First-principles data

Within r²SCAN+rVV10, the reaction Hf(tfac)* + 3 F* → Hf vacancy + HfF3(tfac)(g) (tfac = trifluoroacetylacetonate) at a top Hf atom (originally bonded to 6 F) on (100) facet of HfF₄ (surface area of 1.52 nm² per cell) (remark: not checked against measurements) is found to have a desorption energy of the etch product of 4.47 eV. The reaction Ni(CH3CN)* + 2 Cl* → Ni vacancy + NiCl2(CH3CN)(g) at a top Ni atom (originally bonded to 5 Cl) on (101̄4) facet of NiCl₂ (surface area of 1.44 nm² per cell) was studied in RPBE//r²SCAN+rVV10 (remark: not checked against measurements), where its desorption energy of the etch product equals 1.16 eV. The reaction Zr(hfac)2* + 2 F* → Zr vacancy + ZrF2(hfac)2(g) at a top Zr atom (originally bonded to already come out onto the surface, 6.4 Å from its site, and has 6 F) on fluorinated monoclinic ZrO2(-111), with 18.0 F per nm² (in a rebuilt form of the surface, 1.33 nm² cell) was studied in rev-vdW-DF2//r²SCAN+rVV10 (remark: not checked against measurements; crowded by its periodic images; the surface has many rebuilt forms, and lower ones may exist; the surface is metastable, as it has a lower form), where its desorption energy of the etch product equals 2.45 eV. The reaction La(acac)2* + F* → La vacancy + LaF(acac)2(g) at a top La atom (originally bonded to 9 F) on (0001) facet of LaF₃ (surface area of 1.33 nm² per cell) was studied in HSE06-D3(BJ)//r²SCAN+rVV10 (remark: not checked against measurements; a state may be metastable), where its desorption energy of the etch product equals 5.31 eV. The reaction Al(dmae)* + 2 F* → Al vacancy + AlF2(dmae)(g) (dmae = 2-dimethylaminoethoxide) at a top Al atom (originally bonded to 3 O and 3 F) on fluorinated α-phase Al₂O₃(0001) with 15.3 F per square nanometre (surface area of 1.37 nm² per cell) was studied in r²SCAN+rVV10 (remark: not checked against measurements), where its desorption energy of the etch product equals 3.85 eV. The reaction ZnCl2(PEt3)* + 2 H* (on O) → Zn vacancy holding 2 H + ZnCl2(PEt3)(g) at a top Zn atom (originally bonded to 3 O) on clean w-ZnO(101̄0) (surface area of 1.34 nm² per cell) was studied in RPBE//r²SCAN+rVV10 (remark: not checked against measurements; a state may be metastable), where its desorption energy of the etch product equals 1.09 eV. The reaction Sr(C2H5)* + F* → Sr vacancy + SrF(C2H5)(g) at a top Sr atom (originally bonded to 7 F) on (111) facet of SrF₂ (surface area of 1.29 nm² per cell) was studied in r²SCAN+rVV10 (remark: not checked against measurements), where its desorption energy of the etch product equals 6.38 eV. Within RPBE//r²SCAN+rVV10, the reaction Zr(hfac)4* → Zr vacancy + Zr(hfac)4(g) at a top Zr atom (originally bonded to 6 F) on β-ZrF₄ (100) facet (surface area of 1.54 nm² per cell) (remark: not checked against measurements; a state may be metastable; crowded by its periodic images) is found to have a desorption energy of the etch product of -2.18 eV. Within RPBE//r²SCAN+rVV10, the reaction HfH2* + 2 F* → Hf vacancy + HfH2F2(g) at a top Hf atom (originally bonded to 5 F and 1 O) on amorphous HfO2 with 6.7 F per nm² (1.19 nm² cell) (remark: not checked against measurements; one patch of a glass that a learned potential made; the surface is metastable, as it has a lower form) is found to have a desorption energy of the etch product of 2.15 eV. Within RPBE//r²SCAN+rVV10, the reaction In(acac)3* + 3 H* (on O) → In vacancy holding 3 H + In(acac)3(g) at a top In atom (originally bonded to 5 O) on clean bixbyite In₂O₃(111) (surface area of 1.78 nm² per cell) (remark: not checked against measurements; a state may be metastable; crowded by its periodic images) is found to have a desorption energy of the etch product of -0.73 eV. The reaction ScI2* + F* → Sc vacancy + ScFI2(g) at a top Sc atom (originally bonded to 6 F) on six-coordinated surface site of ScF₃(100) (surface area of 1.62 nm² per cell) was studied in rev-vdW-DF2//r²SCAN+rVV10 (remark: not checked against measurements; includes a rearrangement of the surface; the vacancy's form may be peculiar to r2SCAN+rVV10), where its desorption energy of the etch product equals 4.42 eV. Within RPBE//r²SCAN+rVV10, the reaction Al(NMe2)3* → Al vacancy + Al(NMe2)3(g) at a top Al atom (originally bonded to 5 F) on five-coordinate site of α-AlF₃(011̄2) (surface area of 1.92 nm² per cell) (remark: not checked against measurements; a state may be metastable) is found to have a desorption energy of the etch product of 1.22 eV.